Simulation summary

compound & system & method & remark & ⁶⁷Zn NMR quadrupolar coupling parameter C_Q [MHz] \\
\hline
low-density a-InGaZnO$_{4}$ (ρ = 4.75 g/cm³) & Zn atom (bonded to 4 O; 3.38 Å from the defect) at an O vacancy holding one H (charge -1; as H on metal; the missing O was bonded to 1 In, 2 Ga and 1 Zn; nearest metals Ga at 1.9 Å, Ga at 2.2 Å, In at 2.3 Å, Ga at 2.9 Å and Zn at 3.0 Å) & HSE06 on r2SCAN geometries & such values missed their lab check; a learned potential made the glass; metals trap two of the electrons, and in HSE06 such forms are almost never as stable as charge +1 & 18.4 \\